| Formula | Space group | System | Method | Remark | Result |
|---|---|---|---|---|---|
| Ga<sub>2</sub>O<sub>3</sub> in the amorphous phase | - | Ga atom (neighbours O at 1.84, 1.89, 1.93, 2.03 and 2.07 Å; nearest metal Ga at 2.91 Å; 5.22 Å from the defect) at an O vacancy (charge +1; the missing O was bonded to 3 Ga; nearest metals Ga at 1.9 Å, Ga at 2.2 Å, Ga at 2.6 Å, Ga at 2.7 Å and Ga at 2.9 Å) | LAK on r2SCAN geometries | not checked against measurements; a learned potential made the glass; the isotropic part lacks core polarization; this form is never the stable one in HSE06 | A<sub>iso</sub>(⁶⁹Ga) 45.6 MHz; smallest-magnitude ⁶⁹Ga A-tensor principal value 44.5 MHz; intermediate-magnitude principal value of the ⁶⁹Ga hyperfine tensor 44.7 MHz; largest-magnitude principal component of the gallium-69 hyperfine interaction 47.8 MHz |
| monoclinic ZrO<sub>2</sub>(-111), hydroxylated (4.5 bridging OH per nm²) | - | reaction MoCl5 → MoCl4* + Cl* at a full inhibitor layer of (dimethylamino)trimethylsilane (bound by SiMe3(NMe2) + H* → SiC3H9* + C2H7N; 3.0 per nm²), surface cell area 1.33 nm², p = 10 Pa | transition-state theory on optB88-vdW//r2SCAN+rVV10 | not checked against measurements; from a constrained structure, not a true saddle; the top may be a constrained point on the way into the layer; with estimated vibrations | log10(k/s⁻¹) from the adsorbed state at 400 °C 2.9 |
| substitutional defect Al_Mo in an unsupported 2H-MoS<sub>2</sub> sheet one monolayer thick | - | - | rev-vdW-DF2 | such values missed their lab check | transition level ε(0/+1) measured from the VBM -0.07 eV; transition level ε(0/+1) measured down from the CBM 1.80 eV; ε(+1/0) vs. vacuum -6.23 eV; transition level ε(−1/0) measured from the VBM 0.94 eV; transition level ε(−1/0) measured down from the CBM 0.79 eV; ε(0/-1) vs. vacuum -5.22 eV |
| Pd<sub>2</sub>Si | P-62m, hexagonal | N trapped at a vacancy of Si, the lowest of the inequivalent Si sites, N next to 1 Si and 3 Pd, host Si displaced off the lattice sites, including the vacancy's formation, N taken from NH3 with release of H2, removed Si referred to the pure element | RPBE on rescaled r2SCAN geometries | not checked against measurements; the whole cell distorts, so it may depend much on the cell's size | solution energy without ZPE correction 4.71 eV; solution energy including r2SCAN zero-point energy 4.28 eV |
| cubic Y2O3 | Ia-3 | interstitial Mo | r2SCAN with HSE06 band edges | a lower state may be missing; a further charge may be stable | most positive thermodynamically stable charge state 6 e; lowest stable defect charge state 0.00 e |
| amorphous multicomponent oxide with In, Ga and Zn cations in a mole ratio of 2:1:1 | - | O atom (bonded to 3 In and 1 Zn; to 2 In and 1 Zn without the defect; 3.15 Å from the defect) at interstitial H (charge -1; as H on metal; nearest metals In at 1.7 Å, In at 2.1 Å, Zn at 2.5 Å, In at 3.2 Å and In at 3.4 Å) | HSE06 on r2SCAN geometries | such values missed their lab check; a learned potential made the glass; usually not the lowest form at this charge; includes a lasting rearrangement of the glass | ¹⁷O C_Q 3.68 MHz |
| MoI<sub>3</sub>* → MoI<sub>2</sub>* + I* on Mo(321) | - | - | r2SCAN+rVV10//rev-vdW-DF2 | this method puts whole depositions too far uphill; a bond is so stretched that an adsorbate may be little more than its pieces | ΔE<sub>r</sub> (each adsorbed species calculated separately) -0.26 eV |
| amorphous organosilica (SiCOH) with a quarter of its siloxane linkages replaced by Si-CH<sub>2</sub>-Si (represented by Si<sub>32</sub>C<sub>16</sub>O<sub>48</sub>H<sub>32</sub>) | - | one NH3 molecule, at the bottleneck of one simulation cell, centered 1.67 Å from the nearest atom of the unperturbed glass, shortest guest–host contact H···O 2.08 Å | PBE0-D3(BJ) on r2SCAN+rVV10 geometries | not checked against measurements; the glass is a bond-switching model | bottleneck energy of the easiest permeation path through the glass, relative to the permeant in vacuum 0.05 eV; diffusion activation energy E<sub>D</sub> (maximum along the most favourable pathway through the glass, measured from the most stable site) 0.48 eV |